Computed values

| compound | space group | method | mean electron mass [m_e] |
|---|---|---|---|
| Al$_2$LaYO$_6$ | P$\bar{3}$m1 | r²SCAN | 0.41 |